DFT results

At the DD-RSH-CAM level, Ar in an interstitial position in luzonite Ga0.75Al0.25As (chemically ordered alloy) shows a nearest-neighbour Ar–Al distance, charge state 0 of 2.55 Å.